Computed values

crystal & case & method & remark & result \\
\hline
amorphous indium gallium oxide with an atomic In:Ga ratio of 1:2 & Ga atom (neighbours O at 1.86, 1.91 and 1.96 Å; nearest metal In at 3.08 Å; 1.82 Å from the defect) with the most spin in its sphere at an O vacancy with one H 3.7 Å away (charge 0; as H on metal; the missing O was bonded to 3 Ga; the metals nearest to the vacant site are Ga at 1.8 Å, Ga at 1.9 Å, In at 2.7 Å, Ga at 2.9 Å and Ga at 3.8 Å) & HSE06 on r2SCAN geometries & a learned potential made the glass; this form is never the stable one in HSE06 & l = 0 component of the spin population in the atom's PAW augmentation sphere 0.138 electrons; atomic p spin population (PAW sphere) 0.104 electrons; nd↑ − nd↓ in the atom's PAW sphere 0.004 electrons \\
the reaction SiH3CH3* → CH3* + SiH3* on Si-terminated PtSi(011) (axes b < a < c) precovered with 5.1 F per nm² & 1.58 nm² cell & optB88-vdW//rev-vdW-DF2 & not checked against measurements; it may split as it lands; the surface itself rearranges; the layer rearranges into a higher form than its reference, and a lower one may exist & reaction energy at infinite separation of the adsorbed species 0.02 eV \\
amorphous gallium zinc oxide with an atomic Ga:Zn ratio of 2:1 & H atom (neighbours Zn at 1.71 Å (which has 3 O), Ga at 1.84 Å (3 O); nearest O at 2.47 and 2.51 Å) at an O vacancy with one H 3.0 Å away (charge 0; as H on metal; the missing O was bonded to 2 Ga and 2 Zn; the metals nearest to the vacant site are Ga at 1.9 Å, Zn at 2.1 Å, Ga at 2.1 Å, Zn at 3.2 Å and Ga at 3.2 Å) & LAK on r2SCAN geometries & not checked against measurements; a learned potential made the glass; this form is never the stable one in HSE06 & ¹H isotropic hyperfine coupling constant 84 MHz; principal value of A(¹H) with the smallest magnitude 80.0 MHz; ¹H HFCC (intermediate-magnitude principal component) 81.0 MHz; largest-magnitude eigenvalue of the ¹H hyperfine matrix 92.0 MHz \\
amorphous In-Ga-Zn oxide (In:Ga:Zn = 2:2:1) & In atom (bonded to 6 O; 3.90 Å from the defect) at interstitial H (charge +1; as a hydroxyl; nearest metals In at 2.7 Å, Zn at 2.9 Å, In at 3.0 Å, Zn at 3.0 Å and In at 3.0 Å) & LAK on r2SCAN geometries & such values missed their lab check, which had only other elements; a learned potential made the glass; includes a lasting rearrangement of the glass; the sign means little, as η is near 1 & ¹¹⁵In C_Q 210 MHz \\